Computed values

DFT (PBEsol) predicts that Ca4SnTe5 (space group I4/mmm) (remark: doubtful: two programs disagree under PBEsol) has a k (589 nm) of 0.567.